Calculations on vacancy-compensated Fe-doped Pca2₁ ZrO2, Fe on 12.5% of cation sites and vacancies on 3.12% of O sites (stress-free, one quasi-random Zr28Fe4O62 cell) with r2SCAN+rVV10 yield a ρ of 5.804 g/cc and an effective phonon frequency of the polar modes of 283 1/cm.
With r2SCAN+rVV10, we obtain for monoclinic (P21/c) ZrO2 with Sm on 6.25% of the cation sites and compensating vacancies on 1.56% of the O sites (stress-free, one quasi-random Zr30Sm2O63 cell) a ρ of 5.876 g/cc and an effective phonon frequency of the polar modes of 342 1/cm.
Calculations on a random distribution of B on the Si sublattice of CoSi2 (space group Fm-3m) (2.9 per 100 lattice sites, or 4% of the Si sites) with DFT (PBEsol) yield a mass density of 5.11 g/cc and a ΔV/V0 vs. the defect-free crystal with equal site count (uncertainty ≥ 0.5 percentage points) of -1.7 %.
With rev-vdW-DF2, we obtain for solid In2(C2H7N2)2(Me)4 (C2H7N2 has SMILES CN(C)[NH-]) (molecular crystal, space group P-1, 1 formula unit per primitive cell, hypothetical packing copied from the Ga analogue) (remark: the real compound may be bridged, and far less volatile) a mass density of 1.744 g/cc and a lowest non-acoustic phonon frequency at the Gamma point of 34 1/cm.
With r2SCAN+rVV10, we obtain for tetragonal (P42/nmc) ZrO2 with Sr on 3.12% of the cation sites and compensating vacancies on 1.56% of the O sites (clamped to the polar phase's (111) plane at 0% biaxial strain, in its own lowest orientation, one quasi-random Zr31SrO63 cell) a ρ of 6.000 g/cc and an effective phonon frequency of the polar modes of 204 1/cm.
With r2SCAN+rVV10, we obtain for Lu-doped monoclinic HfO2 (P21/c) with Lu on 12.5% of cation sites and charge-compensating vacancies on 3.12% of O sites (stress-free, one quasi-random Hf28Lu4O62 cell) a ρ of 9.959 g/cc and an effective phonon frequency of the polar modes of 343 1/cm.
With rev-vdW-DF2, we obtain for solid WSF4 (chain structure, space group Pca21, 8 formula units per primitive cell) a mass density of 4.435 g/cc, a lattice constant along the shortest cell axis of 5.348 Å, a middle lattice constant of 9.617 Å, a longest lattice parameter of 16.997 Å and a lowest non-acoustic phonon frequency at the Gamma point of 12 1/cm.
With rev-vdW-DF2, we obtain for solid C14H42Si7 (SMILES C[Si](C)(C)[Si]1([Si](C)(C)C)[Si](C)(C)[Si](C)(C)[Si](C)(C)[Si]1(C)C) (molecular crystal, space group C2, 2 formula units per primitive cell) a mass density of 1.043 g/cc and a unique-axis lattice constant of 10.948 Å.
With r2SCAN+rVV10, we obtain for vacancy-compensated Y-doped Pca2₁ Hf0.5Zr0.5O2, Y on 12.5% of cation sites and vacancies on 3.12% of O sites ((001) film at 0% biaxial strain, one quasi-random Hf14Zr14Y4O62 cell) a ρ of 7.772 g/cc and an effective phonon frequency of the polar modes of 288 1/cm.
With DFT (PBEsol), we obtain for a random distribution of H on the C sublattice of TaC (space group Fm-3m) (5.8 per 100 lattice sites, or 12% of the C sites) a mass density of 14.7 g/cc and a ΔV/V0 vs. the defect-free crystal with equal site count (uncertainty ≥ 0.5 percentage points) of -0.9 %.
With r2SCAN+rVV10, we obtain for tetragonal (P42/nmc) ZrO2 with Sc on 6.25% of the cation sites, compensating vacancies on 1.56% of the O sites and uncompensated vacancies on 1.56% of the O sites (stress-free, one quasi-random Zr30Sc2O62 cell) a ρ of 5.945 g/cc and an effective phonon frequency of the polar modes of 224 1/cm.
Calculations on Ba-doped monoclinic Hf0.5Zr0.5O2 (P21/c) with Ba on 3.12% of cation sites and charge-compensating vacancies on 1.56% of O sites (clamped to the polar phase's (111) plane at +3% biaxial strain, in its own lowest orientation, one quasi-random Zr16Hf15BaO63 cell) with r2SCAN+rVV10 yield a ρ of 7.989 g/cc and an effective phonon frequency of the polar modes of 329 1/cm.
With rev-vdW-DF2, we obtain for solid Zn2(C10H12NO)2(Et)2 (C10H12NO has SMILES CC(C)N=c1cccccc1[O-]) (molecular crystal, space group P-1, 1 formula unit per primitive cell) a mass density of 1.469 g/cc.
With r2SCAN+rVV10, we obtain for t-Hf0.5Zr0.5O2:Sr (P42/nmc) with 3.12% Sr on the cation sublattice and 1.56% charge-compensating V_O on the O sublattice (clamped to the polar phase's (001) plane at -1% biaxial strain, in its own lowest orientation, one quasi-random Zr16Hf15SrO63 cell) a ρ of 8.175 g/cc and an effective phonon frequency of the polar modes of 178 1/cm.
With r2SCAN+rVV10, we obtain for wurtzite Al0.75Sc0.25N with Mg on 2.08% of the cation sites and Zr on 2.08% of the cation sites (stress-free, one quasi-random Al34Sc12ZrMgN48 cell) a ρ of 3.419 g/cc, an effective frequency of polar phonons polarised perpendicular to c of 618 1/cm and an effective frequency of polar phonons polarized along c of 507 1/cm.
With r2SCAN+rVV10, we obtain for the tetragonal P42/nmc phase of HfO2 with La (6.25% of cation sites) and Al (6.25% of cation sites), charge-balanced by vacancies on 3.12% of the O sublattice (stress-free, one quasi-random Hf28La2Al2O62 cell) (remark: the tetragonal cell is distorted, and is tetragonal only on average) a ρ of 9.870 g/cc and an effective phonon frequency of the polar modes of 269 1/cm.
Calculations on a random distribution of Pt on the Si sublattice of Pt2Si (space group I4/mmm) (6.1 per 100 lattice sites, or 18% of the Si sites) with DFT (PBEsol) (remark: even the perfect host changes shape in PBEsol, so it may not keep this structure; a cell changed shape, which a film might not allow) yield a mass density of 15.8 g/cc and a ΔV/V0 vs. the defect-free crystal with equal site count (uncertainty ≥ 0.5 percentage points) of 2.9 %.
Calculations on the Zr(C5H5)2Cl2 crystal (molecular crystal, space group P-1, 4 formula units per primitive cell) with rev-vdW-DF2 yield a mass density of 1.863 g/cc and a lowest non-acoustic phonon frequency at the Gamma point of 25 1/cm.
With DFT (PBEsol), we obtain for randomly placed Si atoms on Mo sites in MoSi2 (space group I4/mmm) (3.2 per 100 lattice sites, or 10% of the Mo sites) a mass density of 6.02 g/cc and a ΔV/V0 vs. the defect-free crystal with equal site count (uncertainty ≥ 0.5 percentage points) of 1.0 %.
With r2SCAN+rVV10, we obtain for vacancy-compensated Tm-doped Pca2₁ ZrO2, Tm on 18.8% of cation sites and vacancies on 4.69% of O sites (stress-free, one quasi-random Zr26Tm6O61 cell) (remark: the polar phase is strongly distorted) a ρ of 6.563 g/cc and an effective phonon frequency of the polar modes of 265 1/cm.
Calculations on antisite disorder in CuAl (space group C2/m) (long-range order parameter 0.50, where 1 is ordered and 0 random) with DFT (PBEsol) (remark: not fully relaxed) yield a mass density of 5.40 g/cc and a ΔV/V0 vs. the defect-free crystal with equal site count (uncertainty ≥ 0.5 percentage points) of 2.2 %.
With r2SCAN+rVV10, we obtain for vacancy-compensated Gd-doped Pca2₁ ZrO2, Gd on 12.5% of cation sites and vacancies on 3.12% of O sites ((111) film at 0% biaxial strain, one quasi-random Zr28Gd4O62 cell) (remark: a more distorted form of the stress-free polar phase is lower) a ρ of 6.190 g/cc and an effective phonon frequency of the polar modes of 279 1/cm.
Calculations on polar orthorhombic (Pca21) ZrO2 with Er on 18.8% of the cation sites and compensating vacancies on 4.69% of the O sites (stress-free, one quasi-random Zr26Er6O61 cell) with r2SCAN+rVV10 (remark: the polar phase is strongly distorted; a more distorted form of the stress-free polar phase is lower) yield a ρ of 6.527 g/cc and an effective phonon frequency of the polar modes of 257 1/cm.
With r2SCAN+rVV10, we obtain for (Ca, W) co-doped monoclinic ZrO2 (P21/c) with 6.25% Ca and 6.25% W on the cation sites (stress-free, one quasi-random Zr28Ca2W2O64 cell) a ρ of 5.968 g/cc and an effective phonon frequency of the polar modes of 337 1/cm.
With r2SCAN+rVV10, we obtain for polar orthorhombic (Pca21) Hf0.5Zr0.5O2 with Ge on 9.38% of the cation sites (stress-free, one quasi-random Zr15Hf14Ge3O64 cell) a ρ of 7.942 g/cc and an effective phonon frequency of the polar modes of 281 1/cm.
With DFT (PBEsol), we obtain for Mo30Si45O25 with an amorphous structure (melt-quenched) (remark: its elements have begun to separate, so it may depend on the cell's size; a learned potential made the glass) a ρ of 5.28 g/cc.
With rev-vdW-DF2, we obtain for solid Al(C19H36N3)Cl2 (C19H36N3 has SMILES CC(C)N(C(=NC1CCCCC1)[N-]C1CCCCC1)C(C)C) (molecular crystal, space group C2/c, 2 formula units per primitive cell) a mass density of 1.212 g/cc and a unique-axis lattice constant of 10.119 Å.
Calculations on Er-doped monoclinic ZrO2 (P21/c) with Er on 12.5% of cation sites and charge-compensating vacancies on 3.12% of O sites (stress-free, one quasi-random Zr28Er4O62 cell) with r2SCAN+rVV10 yield a ρ of 6.139 g/cc and an effective phonon frequency of the polar modes of 338 1/cm.
Calculations on titanium-doped tetragonal-phase HfO2 (P42/nmc), doping level 12.5% of cation sites (clamped to the polar phase's (001) plane at +2% biaxial strain, in its own lowest orientation, one quasi-random Hf28Ti4O64 cell) with r2SCAN+rVV10 (remark: the tetragonal cell is distorted, and is tetragonal only on average) yield a ρ of 9.581 g/cc and an effective phonon frequency of the polar modes of 242 1/cm.
Calculations on wurtzite AlN with In on 12.5% of the cation sites and Gd on 12.5% of the cation sites (stress-free, one quasi-random Al36In6Gd6N48 cell) with r2SCAN+rVV10 yield a ρ of 4.808 g/cc, an effective frequency of polar phonons polarised perpendicular to c of 580 1/cm and an effective frequency of polar phonons polarized along c of 514 1/cm.
With rev-vdW-DF2, we obtain for solid Ga2(C4H11N2)2(Me)4 (C4H11N2 has SMILES CC(C)(C)N[NH-]) (molecular crystal, space group Pca21, 4 formula units per primitive cell, an ordered model of a disordered crystal) a mass density of 1.396 g/cc, a lattice constant along the shortest cell axis of 6.364 Å, a middle lattice constant of 11.586 Å and a longest lattice parameter of 24.127 Å.
Calculations on tetragonal P42/nmc ZrO2 (clamped to the polar phase's (111) plane at -1% biaxial strain, in its own lowest orientation) with r2SCAN+rVV10 yield a ρ of 6.124 g/cc and an effective phonon frequency of the polar modes of 208 1/cm.